We ran PET-OMat-S (machine-learned potential) on layered perovskite Sr$_{2}$RuO$_{4}$ (No. 139) (shear strain of +0.75% between the [100] and [001] directions) and found that its strain energy is 0.132 meV per atom and its tangential stress is 0.434 GPa.
We ran DFT (PBE) on K$_{2}$Ag$_{2}$SeTe (No. 99) (+0.8% [001] uniaxial strain) and found that its strain energy is 0.146 meV per atom and its uniaxial tensile stress (negative in compression) is 0.197 GPa.
When PtBrCl (Cc) (+1% biaxial strain in the (010) plane) is calculated with rev-vdW-DF2, the strain energy is 0.708 meV per atom and the mean in-plane normal stress in the tension-positive convention is 0.550 GPa.
When Cd$_{2}$PCl (No. 160) (+2.4% isotropic strain within the (0001) plane) is calculated with DFT (PBEsol), the strain energy is 9.176 meV per atom and the mean in-plane normal stress in the tension-positive convention is 2.321 GPa.
When ordered Hg$_{0.375}$Zn$_{0.625}$Se (No. 6) (+2% isotropic strain within the (001) plane) is calculated with Stillinger-Weber (force field), the strain energy is 6.935 meV per atom and the mean in-plane normal stress in the tension-positive convention is 2.229 GPa.
We ran PET-OMat-S (machine-learned potential) on Ti$_{2}$Nb$_{3}$VN$_{6}$ (No. 8) (-2% isotropic strain within the (001) plane) and found that its strain energy is 14.47 meV per atom and its mean in-plane normal stress in the tension-positive convention is -11.67 GPa.
We ran PET-MAD-S 1.6+D3(BJ) (machine-learned potential) on Ba$_{2}$TiSnO$_{6}$ (No. 99) (+3% [110] uniaxial strain) and found that its strain energy is 8.792 meV per atom and its uniaxial tensile stress (negative in compression) is 6.737 GPa.
We ran PET-OMAD-S (machine-learned potential) on MgCd$_{2}$SSe$_{2}$ (No. 44) (-2.4% isotropic strain within the (001) plane) and found that its strain energy is 3.993 meV per atom and its mean in-plane normal stress in the tension-positive convention is -1.060 GPa.
When a two-dimensional (2D) nanosheet of MoW$_{3}$S$_{2}$Se$_{6}$ (-1.5% equibiaxial in-plane strain) is calculated with PET-OMat-S (machine-learned potential), the strain energy is 6.189 meV per atom and the average in-plane stress σ$_{2D}$ (+ tensile, − compressive) is -2.173 N/m.
When ordered Sn$_{0.2}$Si$_{0.8}$C (No. 156) (-1% [0001] uniaxial strain) is calculated with MACE-MPA-0 (machine-learned potential), the strain energy is 1.564 meV per atom and the uniaxial tensile stress (negative in compression) is -4.360 GPa.
When GaAl2N3 (P-3m1) (+2.4% biaxial strain in the (0001) plane) is calculated with SevenNet-l3i5 (machine-learned potential), the strain energy is 19.07 meV per atom and the mean in-plane normal stress in the tension-positive convention is 13.69 GPa.
We ran PET-OMat-S+D3(BJ) (machine-learned potential) on α-BeCl$_{2}$ (No. 72) (+2.4% isotropic strain within the (001) plane) and found that its strain energy is 1.374 meV per atom and its mean in-plane normal stress in the tension-positive convention is 0.389 GPa.